DFT results

| compound | space group | case | theory | remark | result |
|---|---|---|---|---|---|
| free-standing ZrO2 slab (parent phase: polar orthorhombic Pca21, orientation: (111), cation layers: 5) | - | polar axis [001], O → N on the + face and O → F on the − face, 1 each per 46 Å² | r2SCAN on r2SCAN+rVV10 geometries | not checked against measurements | surface formation energy (mean of both faces, relative to the crystal and free HF and NH3 and H2O at 0 K) 1.36 J m⁻²; energy relative to the bulk monoclinic (P21/c) phase and free HF and NH3 and H2O at 0 K 439.6 meV per cation; parent bulk phase energy with the monoclinic (P21/c) bulk set to zero 50.0 meV per cation; energy change from the bare film (per pair of charges put on the faces, taking up HF and NH3 and giving off H2O, negative if favorable) 0.090 eV; vacuum level difference between the polar faces (positive minus negative) -0.32 eV |
| aluminum nitride | No. 186 | hexagonal wurtzite, shear plane (10-10), shear direction [-12-10], cell otherwise free to deform | DFT (r2SCAN) | - | length of the most stretched Al–N bond at 17.5% shear strain 1.921 Å; length of the most stretched Al–N bond at 21% shear strain 1.926 Å; length of the most stretched Al–N bond at 22.8% shear strain 1.928 Å; length of the most stretched Al–N bond at 24.5% shear strain 1.929 Å; length of the most stretched Al–N bond at 26.2% shear strain 1.930 Å; length of the most stretched Al–N bond at 28% shear strain 1.929 Å |